Simulation summary

dissociation of adsorbed SiCl₄ into adsorbed SiCl₃ and adsorbed Cl on the Si-terminated (110) surface of Mo₃Si precovered with 4.4 Cl per nm², simulation cell of 1.35 nm² in the surface plane
functional: rev-vdW-DF2
remark: this method missed its lab check on clean surfaces' barriers; any barrier to entering the layer is left out; DFT didn't follow the whole path
ETS relative to the gas-phase reactant: -0.27 eV

thermal ALD of Ti₅Si₃ on Si/Ti-terminated Ti₅Si₃(0001) using TiI₄ and then SiH₂I₂, doses: 10 Pa for 2 s then 100 Pa for 10 s, with 5 s purges
functional: a mean-field microkinetic model on optB88-vdW//rev-vdW-DF2 (worse than guessing on published processes)
remark: this model missed its lab check; etching; that may be false, as this functional puts deposition too far uphill; the amount may depend on the film's assumed reach
net GPC (Si, 400 °C): -5.6 atoms/nm²
net GPC (Ti, 400 °C): -9.4 atoms/nm²

Sb substituting for Si at the coincidence interface of Si-terminated CoSi₂(111) with bcc Ta(110), 1 solute per 1.22 nm², 5:8 surface unit cell match, twist angle 24.7°, Ta strain 0.5% and -1.5%
functional: r²SCAN
remark: this method missed its lab check; an idealized interface, with no sites tried inside the Ta; the conductor would break within itself first
effect of solute on work of separation, per solute atom, Rice-Wang (positive = cohesion-enhancing, negative = embrittling), Ta-side fracture surface carrying the solute: -2.26 eV
ΔW_sep (solute on the Ta fracture surface): -0.30 J/m^2

elementary step SiH₃CH₃* → CH₃* + SiH₃* over the Si termination of NbSi₂(10-12) in the presence of preadsorbed iodine (5.2 atoms/nm²), simulation cell of 1.53 nm² in the surface plane
functional: harmonic transition-state theory on optB88-vdW//rev-vdW-DF2
remark: the same calculation in rev-vdW-DF2 missed its lab check on clean surfaces' barriers; the surface itself rearranges; an adsorbed state may be short-lived; the layer rearranges into a higher form than its reference, and a lower one may exist; a lower path, on which other bonds change too, may exist
log₁₀ of the forward rate constant kf (s⁻¹) at 200 °C: -12.6
log₁₀ of the forward rate constant kf (s⁻¹) at 300 °C: -8.7
log₁₀ of the forward rate constant kf (s⁻¹) at 400 °C: -6.0

five-coordinate site of FeF₃(01-12), reaction Fe(hfac)* + F* + Hhfac(g) → Fe(hfac)2* + HF(g) at a top Fe atom (originally bonded to 5 F), lateral cell area of 1.33 nm²
functional: r2SCAN+rVV10
remark: not checked against measurements; a state may be metastable; crowded by its periodic images
energy change on ligand uptake: 1.33 eV

Mg on the Si site at the (011) twin boundary in MnP-type NiSi, number of solute atoms per unit GB area = 3.01 nm⁻²
functional: LAK + Landauer transport
remark: the same calculation in r2SCAN missed its lab check on pure metals' clean boundaries; the solute hardly binds there; the solute's site lies off the boundary plane; may not be converged
additional specific resistance due to the solute: 0.54 fΩ m²
Sharvin-corrected specific resistance: 2.43 fΩ m²
R̄: 57.6 %
area-normalised Landauer conductance, G/A: 0.2374 ×10¹⁵ S/m²

amorphous ternary oxide containing indium and zinc in a mole ratio of 1 to 1, O atom (bonded to 2 In and 1 Zn; 3.18 Å from the defect) at interstitial H (charge +1; as a hydroxyl; nearest metals In at 2.6 Å, Zn at 2.6 Å, In at 2.6 Å, In at 2.7 Å and In at 3.2 Å)
functional: r²SCAN
remark: such values missed their lab check; a learned potential made the glass
oxygen-17 quadrupolar coupling C_Q: 5.15 MHz
η (EFG): 0.35

amorphous In-Ga-Zn-O (In:Ga:Zn = 1:3:2), Ga atom (with a share of the trapped electrons; neighbours O at 1.90, 1.91 and 1.96 Å; nearest metal Zn at 2.43 Å; 1.75 Å from the defect) at an O vacancy with one H 3.9 Å away (charge -1; as H on metal; the missing O was bonded to 2 Ga and 1 Zn; the metals nearest to the vacant site are Zn at 1.2 Å, Ga at 1.8 Å, Ga at 2.2 Å, Zn at 3.1 Å and Zn at 3.6 Å)
functional: r²SCAN
remark: a learned potential made the glass; metals trap two of the electrons, and in HSE06 such forms are almost never as stable as charge +1; includes a lasting rearrangement of the glass
ns(defect) − ns(no defect) within the same atom's sphere: 0.13